formula  symmetry  case  theory  remark  result
Rb4Fe2S5  P-1  V_Fe^{0} (site 2 of 2), cell size N_atoms = 44  PBEsol  not the ground state  average nearest-neighbor outward relaxation at the defect site -0.038 Å; displacement d_max of the most displaced host atom 1.105 Å
BaCd  Pm-3m  (110) surface, 5.9 Å film  PBEsol  -  E_vac − E_F 2.43 eV
SrMg2F6(11-20) slab  P-31m  10.5 Å thick film  BLYP  -  VBM depth below vacuum 8.29 eV
half-Heusler ScPtSn(1 1 0) slab  -  11.2 Å thick film  BEEF-vdW  -  E_surf 1.17 J/m2
Hf3Se4Te2  P3m1  V_Te^{0} (site 2 of 2), relative to the pure elements, supercell of 36 atoms  rVV10  -  formation enthalpy 2.97 eV
Mg2ScSn3  -  slab model of the (100) surface, thickness ≈ 9 Å, indexed as {110} in the underlying tetragonal cell, In substituted for the outermost Mg  r²SCAN-L  -  density of states N(E) averaged over approximately E_F ± 0.2 eV 0.531 states/eV per atom
Y8Ge3TeSe4  R-3m  I_Se (site 1 of 2), substituted fraction x = 1/8  LDA  -  density of states N(E) averaged over approximately E_F ± 0.4 eV 0.299 states/eV per atom
ordered Hf0.25Zr0.75S1.5Se0.5  Cm  -  MACE-MPA-0+D3(BJ) (machine-learned potential)  -  compression modulus 40 GPa